rhombohedral GaAlAs2 (space group R3m) (-2.4% biaxial strain in (0001), no Poisson relaxation) was studied in PBEsol, where its calculated min. direct gap equals 1.203 eV.